Simulation summary

Q: What does r2SCAN+rVV10 give for RhTaMoO7 (space group P63mc)?
A: The density is 6.05 g/cm³, the energy above competing phases is 172 meV/atom and the cohesive energy is 6.02 eV/atom.

Task: estimate the r2SCAN result for LaYGa2O6 (space group P4/mmm).
Answer: density 6.82 g/cm³, energy above competing phases 172 meV/atom and cohesive energy 5.91 eV/atom

Task: estimate the r2SCAN result for Zr2P3NO13 (space group Cc).
Answer: density 3.10 g/cm³, energy above competing phases 21 meV/atom and cohesive energy 5.89 eV/atom

Task: estimate the r2SCAN+rVV10 result for ScTeI7 (space group P-1).
Answer: density 4.87 g/cm³, energy above competing phases 24 meV/atom and cohesive energy 2.56 eV/atom

Q: What does r2SCAN give for LaPrAl2O6 (space group R32)?
A: The density is 6.59 g/cm³ and the energy above competing phases is 1 meV/atom.

Task: estimate the r2SCAN result for Sr2Sc2O5 (space group Pmma) (no spin).
Answer: density 4.41 g/cm³ and cohesive energy 6.28 eV/atom

Task: estimate the r2SCAN+rVV10 result for NiTeSe5 (space group P1).
Answer: density 5.69 g/cm³, energy above competing phases 89 meV/atom, cohesive energy 3.05 eV/atom and states at Fermi level 0.13 per eV per atom

Task: estimate the r2SCAN+rVV10 result for Sr(CF4)6(PF6)2 (space group R-3).
Answer: density 2.54 g/cm³, energy above competing phases 18 meV/atom and cohesive energy 4.33 eV/atom